{"formula": "C₃P₂Ta₅", "sg": "R3̄m, no. 166", "case": "+3% [0001] uniaxial strain, lateral dimensions fixed", "xc": "r²SCAN", "average nearest-neighbor distance [Å]": 2.311, "shortest P–neighbor distance in the first coordination shell [Å]": 2.581, "largest P–ligand distance in the first coordination shell [Å]": 2.591}